Computed values

Ag$_{4}$Cu$_{3}$Al in R3m, no. 160 by r2SCAN+SOC => D(E) averaged from about 0.2 eV below to about 0.2 eV above E$_{F}$ 0.279 states/eV per atom
B20 RuGe, Se incorporated on the Ru sublattice ($\mathrm{Se_{Ru}}$), substituted fraction x = 1/16 by BLYP => total magnetic moment per cell 0.001 Bohr magnetons, highest spin magnetic moment among all atomic sites 0.002 Bohr magnetons